Crystal & Symmetry & System & Method & Remark & Result \\
\hline
Ba$_2$P$_2$TeO$_9$ & P$\bar{1}$, #2 & antisite barium on the tellurium sublattice, growth conditions giving the lowest defect formation energy & r2SCAN with HSE06 band edges & - & formation energy at the VBM for charge state -1 4.12 eV; formation energy at the VBM for charge state -2 6.11 eV \\
HfTi$_3$O$_8$ & P$\bar{1}$, #2 & substitutional aluminum on the hafnium site, growth conditions giving the lowest defect formation energy & r2SCAN with HSE06 band edges & - & formation energy at the VBM for charge state 0 1.96 eV; formation energy at the VBM for charge state -1 2.92 eV \\
tetragonal zircon BiVO$_4$ & I4$_1$/amd, #141 & antisite vanadium on the bismuth sublattice, growth conditions giving the lowest defect formation energy & r2SCAN with HSE06 band edges & - & formation energy at the VBM for charge state +2 -1.67 eV; formation energy at the VBM for charge state +1 -0.24 eV; formation energy at the VBM for charge state 0 1.71 eV; formation energy at the VBM for charge state -1 4.49 eV \\
Ba5Bi2O10 & Cc & W on Bi's site, site 4a at 0.02 0.35 0.7, in equilibrium with the phases into which the crystal would decompose & r2SCAN with HSE06 band edges & - & formation energy at the VBM for charge state +1 -0.78 eV \\
rock-salt BaO & Fm-3m & Co on Ba's site, in the growth that favours it most & r2SCAN with HSE06 band edges & further charges may be stable & formation energy at the VBM for charge state +3 -0.87 eV; formation energy at the VBM for charge state +1 0.04 eV \\
Ba$_3$In$_2$O$_6$ & I4/mmm, #139 & hydrogen in an interstitial position, growth conditions giving the lowest defect formation energy & r2SCAN with HSE06 band edges & - & formation energy at the VBM for charge state +1 -1.08 eV \\
β-Ge$_3$N$_4$ & P6$_3$/m, #176 & nitrogen self-interstitial, equilibrated with the crystal's decomposition phases & r2SCAN with HSE06 band edges & further charges may be stable & formation energy at the VBM for charge state +3 1.39 eV \\
Ba$_2$LaAg$_5$S$_6$ & C2/m, #12 & substitutional manganese on the lanthanum site, growth conditions giving the lowest defect formation energy & r2SCAN with HSE06 band edges & - & formation energy at the VBM for charge state 0 1.20 eV \\
chalcopyrite CuInTe$_2$ & - & indium self-interstitial, growth conditions giving the lowest defect formation energy & r2SCAN+rVV10 with HSE06 band edges & - & formation energy at the VBM for charge state +3 1.31 eV; formation energy at the VBM for charge state +1 1.71 eV; formation energy at the VBM for charge state 0 2.73 eV \\
YAl$_3$N$_4$ & Cm, #8 & nitrogen self-interstitial, growth conditions giving the lowest defect formation energy & r2SCAN with HSE06 band edges & - & formation energy at the VBM for charge state +3 -0.34 eV; formation energy at the VBM for charge state +2 0.10 eV \\
hexagonal perovskite BaNiO3 & - & fluorine dopant on an oxygen site, in the growth that favours it most & r2SCAN with HSE06 band edges & further charges may be stable & formation energy at the VBM for charge state +1 -0.88 eV; formation energy at the VBM for charge state 0 0.96 eV \\
tetragonal LaOF & P4/nmm, #129 & antisite fluorine on the oxygen sublattice, growth conditions giving the lowest defect formation energy & r2SCAN with HSE06 band edges & further charges may be stable & formation energy at the VBM for charge state +1 -4.68 eV \\
BaSr3F8 & Pm-3m & V on Sr's site, in the growth that favours it most & r2SCAN with HSE06 band edges & - & formation energy at the VBM for charge state -3 26.12 eV \\
AuAlTe2 & P42/m & Al on Te's site, in the growth that favours it most & r2SCAN+rVV10 with HSE06 band edges & further charges may be stable; From another starting structure this defect rearranged the whole cell, so a lower form exists, its energies are upper limits, and its levels may be wrong & formation energy at the VBM for charge state +2 0.98 eV \\
GeAt$_4$O$_{12}$ & P$\bar{1}$, #2 & substitutional antimony on the germanium site, equilibrated with the crystal's decomposition phases & r2SCAN with HSE06 band edges & further charges may be stable & formation energy at the VBM for charge state +1 -2.21 eV \\
In$_3$GaN$_4$ & Cm, #8 & nitrogen self-interstitial, equilibrated with the crystal's decomposition phases & r2SCAN with HSE06 band edges & further charges may be stable & formation energy at the VBM for charge state +2 0.70 eV \\
baddeleyite TiO$_2$ & - & substitutional sulfur on the oxygen site, lattice site 4e (0.05, 0.74, 0.54), growth environment where the defect forms most readily & r2SCAN with HSE06 band edges & further charges may be stable & formation energy at the VBM for charge state +1 1.42 eV \\
TiGe$_2$O$_6$ & C2/c, #15 & substitutional vanadium on the titanium site, growth conditions giving the lowest defect formation energy & r2SCAN with HSE06 band edges & further charges may be stable & formation energy at the VBM for charge state 0 0.57 eV \\
Mg$_2$SiO$_4$ & Cmc2$_1$, #36 & substitutional chlorine on the oxygen site, 4a site at x = 0, y = 0.45, z = 0.98, growth conditions giving the lowest defect formation energy & r2SCAN with HSE06 band edges & further charges may be stable & formation energy at the VBM for charge state +1 -0.59 eV; formation energy at the VBM for charge state -1 11.70 eV \\
NbSbO$_4$ & Pna2$_1$, #33 & substitutional tungsten on the niobium site, growth conditions giving the lowest defect formation energy & r2SCAN with HSE06 band edges & further charges may be stable & formation energy at the VBM for charge state +1 -2.41 eV; formation energy at the VBM for charge state 0 0.62 eV \\
SbO$_2$F & Cc, #9 & substitutional molybdenum on the antimony site, equilibrated with the crystal's decomposition phases & r2SCAN with HSE06 band edges & further charges may be stable & formation energy at the VBM for charge state 0 0.27 eV \\
Mg$_2$SnGeN$_4$ & Pmn2$_1$, #31 & substitutional oxygen on the nitrogen site, Wyckoff 2a, (x, y, z) = (0, 0.67, 0.64), μ$_i$ fixed by the compound's decomposition products & r2SCAN with HSE06 band edges & - & formation energy at the VBM for charge state +1 -0.46 eV \\
tetragonal ZrO$_2$ & - & substitutional niobium on the zirconium site, growth conditions giving the lowest defect formation energy & r2SCAN with HSE06 band edges & - & formation energy at the VBM for charge state +1 -3.67 eV; formation energy at the VBM for charge state 0 0.57 eV; formation energy at the VBM for charge state -1 5.24 eV \\
La$_6$WO$_{12}$ & R$\bar{3}$, #148 & substitutional cobalt on the tungsten site, growth conditions giving the lowest defect formation energy & r2SCAN with HSE06 band edges & - & formation energy at the VBM for charge state -4 11.94 eV \\